Computed values

RPBE//r2SCAN+rVV10 run on otherwise clean GaN(101̄0) under +1.5% in-plane strain, reaction H* + H* → H2(g) (recombinative desorption) at two bonded surface atoms (Ga-H and N-H), 1.35 nm² surface cell (remark: r2SCAN+rVV10 missed its lab check on barriers) finished: forward reaction barrier, E_a,fwd = 2.36 eV, E_a,rev (from adsorbed products) = 0.77 eV
r2SCAN+rVV10 run on fluorine-covered rutile GeO₂(110) carrying 5.6 terminally bound and 5.6 bridge-bonded F per nm², onto which 7.5 HF per nm² have been adsorbed, 1.07 nm² surface cell (remark: a rebuilt layer, which a real surface needn't reach; from a provisional projection; sensitive to the slab's thickness) finished: mean pre-modification ICOHP of the unbroken back bonds to O for a lifted surface Ge atom that binds 3 added F = -6.38 eV, ICOHP_avg of retained Ge–O back bonds following the modification step (lifted surface Ge coordinated by 3 introduced F) = -5.13 eV